Computed values

Compound & Symmetry & System & Theory & Remark & Result \\
\hline
Si₄O₅N₂ on (001)-oriented Si & - & O atom (bonded to 2 Si at 1.62 to 1.64 Å with an angle of 136°; 2.7 Å from the defect's centre; 0.1 Å into the Si from the interface) at interstitial O (charge 0; 0.5 Å into the Si from the interface) in a stack & PBEsol ΔSCF on HSE06 geometries & atoms' shifts narrowly missed their lab check; one small model of the interface & change in the same atom's O 1s binding energy on introducing the defect 0.24 eV; initial-state term of ΔEB(O 1s) relative to the same atom in the defect-free model 0.06 eV; O 1s ΔBE, final-state part (with defect minus without, same atom) 0.18 eV \\
amorphous In-Ga mixed oxide with a molar In-to-Ga ratio of 3:1 & - & O atom (bonded to 3 In and 1 Ga; 3.47 Å from the defect) at an O vacancy holding one H (charge -1; as H on metal; the missing O was bonded to 4 In; nearest metals In at 1.7 Å, In at 2.3 Å, In at 2.4 Å, In at 2.7 Å and In at 3.2 Å) & HSE06 on r2SCAN geometries & such values missed their lab check; a learned potential made the glass; it may ionize in a larger cell; metals trap two of the electrons, and in HSE06 such forms are almost never as stable as charge +1 & oxygen-17 quadrupolar coupling C_Q -2.12 MHz \\
C vacancy near the SiO₂ interface on both polar faces of 4H-SiC (model 3) & - & 3.2 Å into the 4H-SiC from interface 2, the C face, (000-1), of 4H-SiC against SiO2, at a site bonded to 4 Si & TASK & one site in one model; a metastable level in HSE06; includes a wider rearrangement of the stack; the carrier is trapped on other atoms nearby; involves a charge that breaks a bond of the interface's own; the same calculation in HSE06 missed its lab check & Fermi level above the 4H-SiC VBM at which charge states 0 and -1 have equal formation energy 2.40 eV \\
the aqueous cleavage of the Si-H bond of Si(OSiH3)2(SiH3)-H (a cluster model of silicon's native oxide) by NH2O⁻ & - & 3 further explicit waters, etchant at 1 mol/L, associative path & PBE0-D3(BJ)/SMD//B3LYP-D4 & this method missed its lab check & maximum Gibbs energy rise from the reactants or any minimum to a later transition state at 25 °C 47.1 kJ mol⁻¹; decadic logarithm of the Eyring–Polanyi rate per bond in s⁻¹ at 25 °C with etchant at 1 mol dm⁻³ 4.5 \\
H-Si(111) surface with each top Si atom singly terminated & - & etch step (*Si)3Si• + C2F6(g) → (*Si)3SiF + CF3(CF2)(g) (the dangling bond taking F from C2F6), 1.15 nm² cell & HSE06-D3(BJ)//r2SCAN+rVV10 & this method missed its lab check on barriers; semilocal DFT tends to lower or remove radicals' barriers & ΔE‡ relative to the adsorbed reactants 1.34 eV; ETS (relative to separated reactants) 1.18 eV; backward barrier from the surface-bound products 1.74 eV; overall energy barrier (largest increase from any state to a subsequent one, including desorption) 1.34 eV \\
near-interfacial O_i defect in an a-Al₂O₃/a-InGaZn₄O₇ stack & - & 0.1 Å into the amorphous Al2O3 from interface 1, bonded to 2 O at charge +2, bonded to 2 Al + 3 Zn at charge -2 & DFT-r2SCAN & one site in one model; a metastable level in HSE06; the glass itself may hold the carrier; includes a wider rearrangement of the stack; the defect moves or rebonds away from this site; not converged with the cell's size; the same calculation in HSE06 missed its lab check & -1/-2 CTL referenced to the VBM of amorphous InGaZn₄O₇ 0.68 eV \\
cyclo[CCHCHCHCH] adsorbed on Si/Ti-terminated Ti5Si3(0001) & - & - & rev-vdW-DF2 & this method missed its lab check; the program warned about an electronic state & energy of formation from CH₄(g) and H₂(g) 4.15 eV \\
neutral hydrolysis of the Ge–N bond of GeF₃-NHGe(OH)₃ (a model cluster for the oxidized germanium nitride surface) in water & - & 3 further explicit waters, in pure water, associative path & LC-ωPBE-D3(BJ)/SMD//B3LYP-D4 & this method missed its lab check & maximum Gibbs energy rise from the reactants or any minimum to a later transition state at 25 °C 44.4 kJ mol⁻¹; log10(k_Eyring/s⁻¹) per bond at 25 °C in pure water 5.0 \\
fluorite CaF₂ & - & Na-vacancy pair (Na_Ca–Va_F), in its lowest form at each charge & DFT-r2SCAN & not checked against measurements & defect relaxation volume for q = 0 -0.6 Å³; slope of the defect formation energy versus biaxial strain in the (001) plane (tensile positive) for charge state 0 5 meV/%; lowest slope of formation energy vs. tensile strain among defect orientations, uniaxial stress along [110], charge 0 -1 meV/%; strain derivative of the defect formation energy for uniaxial stress along [110] (tensile strain positive), charge state 0, maximum over defect orientations 4 meV/% \\
vacancy-compensated Ca-doped Pca2₁ Hf₀.₅Zr₀.₅O₂, Ca on 6.25% of cation sites and vacancies on 3.12% of O sites & - & clamped to the polar phase's (001) plane at -2% biaxial strain, in its own lowest orientation, one quasi-random Hf15Zr15Ca2O62 cell & r2SCAN+rVV10 & - & volume per cation site 33.65 Å³; σ∥ (mean in-plane stress, tensile positive) -1.8 GPa \\
α-quartz SiO2(0001) with 9.7 geminal silanols per nm², then modified (added HF: 0.7 per nm²) & - & recoil ejection of SiF(OH) from the surface, kick along the outward normal to the group SiF(OH) as a whole, which has 2 Si-O bonds to the surface and whose Si lies 3.17 Å below the highest atom, 1.44 nm² cell at 0 K & r2SCAN molecular dynamics & not checked against measurements; may be off, as the trajectory didn't conserve energy well & estimated outward kinetic energy of the ejected SiFO(OH) after a recoil of 18.82 eV 0.58 eV \\
bare (0001) β-Si₃N₄ & - & C atom (in C8H21N2Si; bonded to 3 H and C; one of 4 alike) of reacted SiH2(NEt2)2 (split into C8H21N2Si (on N and Si) and H (on Si)), coverage 0.67 per nm² & PBEsol ΔSCF on r2SCAN+rVV10 geometries & not checked against measurements; the surface is metastable, as it has a lower form; other products may be lower & C 1s core-level shift (CLS) relative to C bonded to 3 H and C in gas-phase SiH2(NEt2)2 0.61 eV \\
monoclinic HfO2 & P21/c & C on O's site next to In on Hf's site, charge 0, spin 1/2, on the O site with 3 Hf at a mean 2.08 Å, about C1 symmetry & DD-PBE0 on HSE06 geometries & - & summed spin population Σρ(C) 0.75 electrons; summed spin population Σρ(Hf) 0.06 electrons; summed spin population Σρ(In) 0.00 electrons; summed spin population Σρ(O) 0.19 electrons \\
bare anatase TiO2(101) & - & surface Ti atom (bonded to 5 O, and to N of the adsorbate; 0.7 Å below the adsorbate-free surface's top heavy atom) beside the adsorbed product of the step Hf(NMe2)3* → Hf(NMe2)2* + NMe2* (earlier: Hf(NMe2)4 dissociates at its bond to NMe2), coverage 0.86 per nm² & r2SCAN on r2SCAN+rVV10 geometries & the product may have lower forms & Ti Bader charge (ground state) 2.25 e \\
SiO₂-on-Si₃N₄ structure & - & interstitial O (charge 0; 2.4 Å into the amorphous Si3N4 from the interface; nearest its centre are O at 0.0 Å, Si at 1.6 Å and Si at 1.6 Å) in a stack & PBEsol on HSE06 geometries & atoms' shifts narrowly missed their lab check; one small model of the interface; atoms move off their sites & defect-induced initial-state O 1s CLS of a single atom at 3.4 Å from the centre of the defect -0.01 eV; initial-state ΔBE(Si 2p) due to the defect (avg. of 2 atoms, 3.4 Å from defect center) 0.04 eV \\
zinc-blende CdTe & F-43m & Sn on Cd's site, in its lowest form at each charge & DFT-HSE06 & not checked against measurements & (+1/0) charge transition level above the VBM at -1.5% hydrostatic volume change 0.905 eV; (+1/0) charge transition level above the VBM at +1.5% hydrostatic volume change 0.877 eV; (+1/0) charge transition level above the VBM at -2% biaxial strain in the (001) plane 0.844 eV; (+1/0) charge transition level above the VBM at +2% biaxial strain in the (001) plane 0.782 eV; defect level E(+1/0) − Ev, uniaxially stressed along [110] to -1% strain 0.852 eV; defect level E(+1/0) − Ev, uniaxially stressed along [110] to +1% strain 0.861 eV \\